With MACE-MPA-0+D3(BJ) (machine-learned potential), we obtain for tetragonal Cu1 K1 Na4 O2 Se1 (space group P4/mmm, tetragonal) (-3% uniaxial strain along [001]) a volume of 20.3 Å³ per atom. Calculations on tetragonal Cu1 Y4 Zr1 (space group P4/mmm, tetragonal) with LDA yield a density of states within about 0.2 eV of the Fermi level of 1.140 states/eV per atom. With r2SCAN, we obtain for In3AlO6 (space group R3) a volume of 11.5 Å³ per atom. With r2SCAN+D3(BJ), we obtain for monoclinic As2 Mg1 O6 (space group C2/m, monoclinic) a formation energy of -1.62 eV per atom. Calculations on In3Al2P2Sb3 (space group R3m) with r2SCAN (remark: without LO-TO splitting) yield a highest zone-center phonon frequency of 416 cm⁻¹. Calculations on orthorhombic Ca2 Pd2 Si1 (space group Immm, orthorhombic) with rev-vdW-DF2 (remark: doubtful: it includes the strain energy of another functional's geometry) yield a formation energy of -0.77 eV per atom. With MACE-MPA-0 (machine-learned potential), we obtain for orthorhombic Ba2 O7 Sb2 (space group Imma, orthorhombic) (remark: without LO-TO splitting) a highest zone-center phonon frequency of 703 cm⁻¹. Calculations on Hf5TiS6 (space group P-62m) with PET-OMAD-S (machine-learned potential) yield a shear modulus (Hill average) of 103.6 GPa, a Young's modulus (Hill average) of 253.8 GPa, a highest zone-centre vibration of the computed cell of 368.1 cm⁻¹, an energy of mixing from TiS and HfS in the P-6m2 structure of 11.03 meV/atom, a Poisson's ratio (Hill average) of 0.225 and a longitudinal speed of sound in a polycrystal of 5.510 km/s. With HSE06, we obtain for monoclinic Ge1 Si7 (space group Cm, monoclinic) (-0.8% biaxial strain in the (001) plane) a lowest optical phonon at the zone centre (negative if imaginary) of 98.89 cm⁻¹. With Stillinger-Weber (force field), we obtain for rhombohedral Cd3 Hg2 Se1 Te4 (space group R3m, rhombohedral) (-0.8% biaxial strain in the (10-10) plane) a lowest optical phonon at the zone centre (negative if imaginary) of 25.91 cm⁻¹. Calculations on orthorhombic Ag3 Al5 (space group Amm2, orthorhombic) with EAM (force field) (remark: doubtful: it relaxed to a cell whose proportions differ from the given one's by over 8%) yield a lowest optical phonon at the zone centre (negative if imaginary) of 73.62 cm⁻¹. Calculations on Sr3Ca5N4Se (space group Cm) with PBEsol yield a shear modulus (Hill average) of 16.35 GPa, a Young's modulus (Hill average) of 43.95 GPa, a highest zone-centre vibration of the computed cell of 460.2 cm⁻¹, a Poisson's ratio (Hill average) of 0.344, a longitudinal speed of sound in a polycrystal of 4.623 km/s and a transverse speed of sound in a polycrystal of 2.252 km/s. Calculations on monoclinic Bi1 Ga1 O3 (space group Cm, monoclinic) (+2% biaxial strain in the (001) plane, other dimensions held) with AM05 yield an energy relative to the unstrained cell of 7.695 meV/atom and a mean in-plane stress, positive in tension of 4.777 GPa. Calculations on RbNaMgZnAs2 (space group Pmm2) with PBEsol yield an energy of mixing from RbNaMg2As2 and RbNaZn2As2 in the P4mm structure of -6.148 meV/atom. With r2SCAN, we obtain for monoclinic Ga2 Se1 Te2 (space group Cm, monoclinic) a static dielectric constant of 11.4. With HSE06+D3(BJ), we obtain for rhombohedral titanium ditelluride (space group R3m, rhombohedral) (remark: without LO-TO splitting) a highest zone-center phonon frequency of 311 cm⁻¹.